{"compound": "orthorhombic TiSi", "space_group": "Pnma, orthorhombic", "system": "Si self-interstitial (Si_i)", "method": "PBEsol + dilute-defect thermodynamics", "remark": "not checked against measurements", "effective formation energy at low temperature (stoichiometric crystal) [eV]": 4.19}
{"compound": "clean Mo(110) surface", "system": "reaction iPrOH → C3H7O* + H* (by C-H scission; iPrOH = isopropanol), 1.12 nm² supercell", "method": "rev-vdW-DF2//r2SCAN+rVV10", "remark": "r2SCAN+rVV10 missed its lab check on barriers", "activation barrier (from the adsorbed state) [eV]": 0.69, "transition-state energy (relative to the separated reactants) [eV]": -0.34}
{"compound": "hexagonal TaN", "space_group": "P-6m2, hexagonal", "system": "WC-type phase, stretched in the [10-11] direction under uniaxial stress conditions", "method": "r²SCAN", "remark": "this method missed its lab check", "ideal tensile strength (first peak of the true stress) [GPa]": 38.8, "ratio of the ideal strength to the Young's modulus": 0.066}
{"compound": "gas-phase reaction Ti(NMe2)3 → Ti(NMe2)2 + NMe2", "method": "PBE0-D3(BJ)", "Ti-N distance to the leaving ligand in the reactant [Å]": 1.913, "total Wiberg-Mayer bond order to the leaving ligand": 0.94, "relaxed force constant of the bond that breaks [N/m]": 293, "Bader charge on the leaving ligand in the reactant [e]": -0.58, "electronic dissociation energy to unrelaxed fragments [kJ/mol]": 355}
{"compound": "the reaction SiHF3* → SiHF2* + F* on Ir(211)", "method": "optB88-vdW//rev-vdW-DF2", "remark": "not checked against measurements", "reaction energy (each species adsorbed separately) [eV]": -0.01}
{"compound": "anatase TiO2", "space_group": "I41/amd", "system": "Al on Ti's site next to a vacancy of O, charge +1, atom: Al with 5 O at 1.77 to 1.86 Å, part of the defect", "method": "r2SCAN ΔSCF", "remark": "such values missed their lab check, which had only other elements; HSE06 may give another structure", "core-level Al 2p binding-energy shift (relative to Al on Ti's site at charge -1) [eV]": 0.06, "initial-state part of the Al 2p shift (relative to Al on Ti's site at charge -1) [eV]": 0.04, "final-state (screening) part of the Al 2p shift (relative to Al on Ti's site at charge -1) [eV]": 0.02}
{"compound": "dissociation of adsorbed SiH2N(CH3)2 into SiHN(CH3)2* and H* on Si-terminated t-MoSi2(112) (tetragonal)", "method": "RPBE//rev-vdW-DF2", "activation barrier from the adsorbed reactant [eV]": 0.62}
{"compound": "the reaction CH3CCH2* → CH3CCH* + H* on Al-terminated θ-CuAl2(001)", "method": "optB88-vdW//rev-vdW-DF2", "remark": "the same calculation in rev-vdW-DF2 missed its lab check", "activation barrier from the adsorbed reactant [eV]": 1.08}
{"compound": "bare Ru(0001) surface", "system": "ordered monolayer of the phosphonic acid C6H7O3P (R-PO(OH)2 → RPO3* + H2, R = phenyl), packing density 3.17 molecules/nm², 1 per supercell", "method": "rev-vdW-DF2", "mean number of bonds to the surface [per molecule]": 3, "mean bond length from the molecule's O to the surface's Ru [Å]": 2.05}
{"compound": "O interstitial at the 61.9° Σ17 (1 -5 5)/(-7 -1 1) asymmetric GB of CaF2-type CoSi2", "system": "site ranked 70 of 77 by stability with a machine-learned interatomic potential (1 = most stable), 0.99 solute atoms/nm²", "method": "r²SCAN", "remark": "may depend on the cell's size", "shortest O-Si distance [Å]": 1.66, "Voronoi volume of the O solute [Å³]": 11.2}
{"compound": "the gas-phase reaction P(OH) → P + OH", "method": "PBE0-D3(BJ)", "P-O distance to the leaving ligand in the reactant [Å]": 1.636, "total Wiberg-Mayer bond order to the leaving ligand": 1.07, "relaxed force constant of the bond that breaks [N/m]": 454, "Bader charge on the leaving ligand in the reactant [e]": -0.74, "electronic dissociation energy to unrelaxed fragments [kJ/mol]": 375}
{"compound": "a-InGaZnO4", "system": "O atom (bonded to 2 In and 1 Zn; 2.97 Å from the defect) at an O vacancy holding one H (charge +1; as H on metal; the missing O was bonded to 2 In, 1 Ga and 1 Zn; nearest metals In at 2.0 Å, Zn at 2.1 Å, Ga at 2.2 Å, In at 2.8 Å and Zn at 3.2 Å)", "method": "LAK on r2SCAN geometries", "remark": "such values missed their lab check; a learned potential made the glass", "quadrupole coupling C_Q of ¹⁷O [MHz]": 5.01}
{"compound": "polar orthorhombic (Pca21) HfO2 with Sc on 3.12% of the cation sites and Nb on 3.12% of the cation sites", "system": "stress-free, one quasi-random Hf30ScNbO64 cell", "method": "r2SCAN+rVV10", "mean Bader charge of Sc [e]": 2.14, "mean Bader charge of Hf [e]": 2.73, "mean Bader charge of Nb [e]": 2.88, "mean Bader charge of O [e]": -1.36}
{"compound": "the gas-phase ion-pair formation e⁻ + In(NHMe)3 → In(NHMe)2⁻ + NHMe⁺ (rearranged) + e⁻", "method": "r2SCAN-D4//ωB97X-D3(BJ)", "remark": "not checked against measurements", "thermochemical threshold energy at 0 K [eV]": 6.70}
{"compound": "gaseous GaFBr2", "system": "name: dibromofluorogallium", "method": "r2SCAN-D4//ωB97X-D3(BJ)", "remark": "this method's mean absolute error is over its lab check's limit", "vertical ionization energy [eV]": 10.79}
{"compound": "model SiOCH: methylated a-SiO2, 2.8 Si-CH3 nm⁻², 1.4 OH nm⁻²", "system": "reaction phenol → OPh* + H* (by O-H scission, opening one of the surface's Si-O bonds), at a gas pressure of 10 Pa, in a 1.45 nm² simulation cell", "method": "transition-state theory on ωB97M-V//r2SCAN+rVV10", "remark": "r2SCAN+rVV10 missed its lab check on sticking probabilities; one patch of a glass that a learned potential made; the product can fall back, so it assumes a further step that takes 1 s; the slab may have a lower form", "log10 of the net rate per site in s⁻¹, ignoring competing reactions (150 °C)": -4.8, "log10 of the net rate per site in s⁻¹, ignoring competing reactions (250 °C)": -5.5, "log10 of the net rate per site in s⁻¹, ignoring competing reactions (350 °C)": -6.8, "log10 of the net rate per site in s⁻¹, ignoring competing reactions (450 °C)": -7.7}
{"compound": "the gas-phase ion-pair formation e⁻ + SiF3(OH) → SiF3⁺ + OH⁻ + e⁻", "method": "B2GP-PLYP-D3(BJ)//ωB97X-D3(BJ)", "remark": "not checked against measurements", "thermochemical threshold energy at 0 K [eV]": 13.25}
{"compound": "anion-substituted WZ Al0.75Sc0.25N ([As] = 2.08% of anions)", "system": "fully relaxed Al36Sc12N47As supercell, one special quasi-random structure", "method": "r2SCAN+rVV10", "longitudinal sound speed along c at open circuit [km/s]": 9.30}
{"compound": "gas-phase reaction CrO2(NMe2)2 → CrO2H(NMe2) + MeN=CH2", "method": "PBE0-D3(BJ)", "remark": "not checked against measurements", "reaction enthalpy at 298 K [kJ/mol]": 157.4, "reaction entropy at 298 K and 1 bar [J/(mol K)]": 175}
{"compound": "gas-phase reaction Al(CH3CH(CH2)CH3)2(hfac) → Al(CH3CH(CH2)CH3)2 + hfac", "system": "hfac: hexafluoroacetylacetonate", "method": "a collision-limit estimate on PBE0-D3(BJ) with Lindemann falloff", "remark": "not checked against measurements", "log10 of an upper bound on the rate constant in s⁻¹ (300 °C, in 100 Pa of N2)": -29.7}
{"compound": "SiGe (space group F-43m) doped with 8.7×10²⁰ cm⁻³ P occupying 3.7% of the Ge sublattice", "system": "ordered alloy, neutral dopants in a periodic supercell, undoped r2SCAN lattice parameters, without SOC", "method": "HSE06 on r2SCAN geometries", "remark": "not checked against measurements", "shift of the valence band edge on doping (aligned at the host's cores) [eV]": -0.062, "spectral weight kept by the valence band edge [%]": 98, "share of the valence band edge on P [%]": 1.1, "shift of the conduction band edge on doping (aligned at the host's cores) [eV]": -0.097, "spectral weight kept by the conduction band edge [%]": 97, "share of the conduction band edge on P [%]": 4.1}
{"compound": "h-BN", "space_group": "P63/mmc", "system": "Zn on B's site", "method": "DD-RSH-CAM", "remark": "this method missed its lab check", "transition level above valence band (0/-1) [eV]": 2.58, "transition level below conduction band (0/-1) [eV]": 4.15}
{"compound": "Co(0001) with a terrace Br density of 1.2 per nm²", "system": "etch step *Co + *Br → CoBr(g) (the Co is an adatom, and takes Br from the terrace), 0.84 nm² surface cell", "method": "r2SCAN+rVV10", "Co-Br distance at the transition state (a bond that the reaction forms) [Å]": 2.96, "Co-Br distance at the transition state (a bond that the reaction breaks, shorter of two) [Å]": 2.54, "Co-Br distance at the transition state (a bond that the reaction breaks, longer of two) [Å]": 2.54, "lower bound on the transition state's imaginary frequency [cm-1]": 37}
{"compound": "MgO", "space_group": "Fm-3m", "system": "B on Mg's site next to interstitial H, charge +2, atom: O with 1 H at 0.98 Å and 5 Mg at 2.14 to 2.19 Å, 1.0 Å from the defect", "method": "PBEsol ΔSCF on r2SCAN geometries", "remark": "such values missed their lab check", "core-level O 1s binding-energy shift (relative to the perfect crystal) [eV]": 2.98}